Calculated properties

GdMn3V4O12 (space group Im-3)
functional: Boltzmann equation in the hybrid HSE06
share of the lattice thermal conductivity that is tunnelling between modes in HSE06 at 300 K: 18.15 %
mean width of the phonons, as a share of their frequency, in HSE06 at 300 K: 2.4 %

Y3AgN (space group Imma, no. 74)
functional: Boltzmann equation in the hybrid HSE06
share of the lattice thermal conductivity that is tunnelling between modes in HSE06 at 300 K: 5.95 %
mean width of the phonons, as a share of their frequency, in HSE06 at 300 K: 1.9 %

TmCuTe2 (space group P3m1)
functional: Boltzmann equation in the hybrid HSE06
share of the lattice thermal conductivity that is tunnelling between modes in HSE06 at 300 K: 3.03 %
ratio of the best direction's lattice thermal conductivity to the worst's at 300 K by the Boltzmann equation in HSE06: 1.25
lattice thermal conductivity in its worst direction at 300 K by the Boltzmann equation in HSE06: 2.34 W/(m K)
mean width of the phonons, as a share of their frequency, in HSE06 at 300 K: 2.9 %
mean lattice thermal conductivity at 300 K by the Boltzmann equation in HSE06: 2.73 W/(m K)

CuPt-ordered GaAlAs2
functional: Boltzmann equation in the hybrid HSE06
share of the lattice thermal conductivity that is tunnelling between modes in HSE06 at 300 K: 0.17 %
ratio of the best direction's lattice thermal conductivity to the worst's at 300 K by the Boltzmann equation in HSE06: 1.18
lattice thermal conductivity in its worst direction at 300 K by the Boltzmann equation in HSE06: 39.36 W/(m K)
mean width of the phonons, as a share of their frequency, in HSE06 at 300 K: 0.3 %
mean lattice thermal conductivity at 300 K by the Boltzmann equation in HSE06: 44.16 W/(m K)
measured: Al0.5Ga0.5As (alloy, F-43m): thermal conductivity = 11 W/(m K) (alloy)

stranskiite (CuZn2(AsO4)2)
functional: Boltzmann equation in the hybrid HSE06
share of the lattice thermal conductivity that is tunnelling between modes in HSE06 at 300 K: 5.26 %
mean width of the phonons, as a share of their frequency, in HSE06 at 300 K: 2.0 %

Cu3(PO4)2 (space group P-1, no. 2)
functional: Boltzmann equation in the hybrid HSE06
share of the lattice thermal conductivity that is tunnelling between modes in HSE06 at 300 K: 4.11 %
mean width of the phonons, as a share of their frequency, in HSE06 at 300 K: 1.8 %

rhombohedral FeF3 (space group R-3c, no. 167)
functional: Boltzmann equation in the hybrid HSE06
share of the lattice thermal conductivity that is tunnelling between modes in HSE06 at 300 K: 13.51 %
mean width of the phonons, as a share of their frequency, in HSE06 at 300 K: 4.1 %

LiNiCoF6 (space group P42nm)
functional: Boltzmann equation in the hybrid HSE06
share of the lattice thermal conductivity that is tunnelling between modes in HSE06 at 300 K: 12.32 %
mean width of the phonons, as a share of their frequency, in HSE06 at 300 K: 3.5 %

YCu2O4 (space group C2/c, no. 15)
functional: Boltzmann equation in the hybrid HSE06
share of the lattice thermal conductivity that is tunnelling between modes in HSE06 at 300 K: 2.26 %
mean width of the phonons, as a share of their frequency, in HSE06 at 300 K: 1.0 %

wurtzite-derived Mg2SbN3
functional: Boltzmann equation in the hybrid HSE06
share of the lattice thermal conductivity that is tunnelling between modes in HSE06 at 300 K: 0.38 %
ratio of the best direction's lattice thermal conductivity to the worst's at 300 K by the Boltzmann equation in HSE06: 1.27
lattice thermal conductivity in its worst direction at 300 K by the Boltzmann equation in HSE06: 38.11 W/(m K)
mean width of the phonons, as a share of their frequency, in HSE06 at 300 K: 0.5 %
mean lattice thermal conductivity at 300 K by the Boltzmann equation in HSE06: 41.75 W/(m K)

IrSb2 (space group P21/c, no. 14)
functional: Boltzmann equation in the hybrid HSE06
share of the lattice thermal conductivity that is tunnelling between modes in HSE06 at 300 K: 0.33 %
ratio of the best direction's lattice thermal conductivity to the worst's at 300 K by the Boltzmann equation in HSE06: 1.24
lattice thermal conductivity in its worst direction at 300 K by the Boltzmann equation in HSE06: 19.17 W/(m K)
mean width of the phonons, as a share of their frequency, in HSE06 at 300 K: 0.2 %
mean lattice thermal conductivity at 300 K by the Boltzmann equation in HSE06: 21.93 W/(m K)

Sc2TiO5 (space group Cmc21, no. 36)
functional: Boltzmann equation in the hybrid HSE06
share of the lattice thermal conductivity that is tunnelling between modes in HSE06 at 300 K: 6.97 %
ratio of the best direction's lattice thermal conductivity to the worst's at 300 K by the Boltzmann equation in HSE06: 1.24
lattice thermal conductivity in its worst direction at 300 K by the Boltzmann equation in HSE06: 7.99 W/(m K)
mean width of the phonons, as a share of their frequency, in HSE06 at 300 K: 2.2 %
mean lattice thermal conductivity at 300 K by the Boltzmann equation in HSE06: 9.17 W/(m K)

GaAl3O6 (space group P-1, no. 2)
functional: Boltzmann equation in the hybrid HSE06
share of the lattice thermal conductivity that is tunnelling between modes in HSE06 at 300 K: 2.86 %
ratio of the best direction's lattice thermal conductivity to the worst's at 300 K by the Boltzmann equation in HSE06: 1.32
lattice thermal conductivity in its worst direction at 300 K by the Boltzmann equation in HSE06: 18.26 W/(m K)
mean width of the phonons, as a share of their frequency, in HSE06 at 300 K: 0.9 %
mean lattice thermal conductivity at 300 K by the Boltzmann equation in HSE06: 21.38 W/(m K)

alpha-Ga4GeO8 (space group C2/m, no. 12)
functional: Boltzmann equation in the hybrid HSE06
share of the lattice thermal conductivity that is tunnelling between modes in HSE06 at 300 K: 2.58 %
ratio of the best direction's lattice thermal conductivity to the worst's at 300 K by the Boltzmann equation in HSE06: 2.41
lattice thermal conductivity in its worst direction at 300 K by the Boltzmann equation in HSE06: 9.19 W/(m K)
mean width of the phonons, as a share of their frequency, in HSE06 at 300 K: 1.5 %
mean lattice thermal conductivity at 300 K by the Boltzmann equation in HSE06: 14.92 W/(m K)

IrP3O9 (space group P-1)
functional: Boltzmann equation in the hybrid HSE06
share of the lattice thermal conductivity that is tunnelling between modes in HSE06 at 300 K: 5.55 %
ratio of the best direction's lattice thermal conductivity to the worst's at 300 K by the Boltzmann equation in HSE06: 1.47
lattice thermal conductivity in its worst direction at 300 K by the Boltzmann equation in HSE06: 4.59 W/(m K)
mean width of the phonons, as a share of their frequency, in HSE06 at 300 K: 1.5 %
mean lattice thermal conductivity at 300 K by the Boltzmann equation in HSE06: 5.77 W/(m K)

BaYCuS3 (space group Cmcm, no. 63)
functional: Boltzmann equation in the hybrid HSE06
share of the lattice thermal conductivity that is tunnelling between modes in HSE06 at 300 K: 5.61 %
ratio of the best direction's lattice thermal conductivity to the worst's at 300 K by the Boltzmann equation in HSE06: 2.03
lattice thermal conductivity in its worst direction at 300 K by the Boltzmann equation in HSE06: 1.77 W/(m K)
mean width of the phonons, as a share of their frequency, in HSE06 at 300 K: 2.3 %
mean lattice thermal conductivity at 300 K by the Boltzmann equation in HSE06: 2.45 W/(m K)